{"compound": "AlAgSr2", "space_group": "P2_1/m, monoclinic", "system": "(010) slab, 9.3 Å film", "method": "r2SCAN", "surface energy per unit area [J/m2]": 0.66}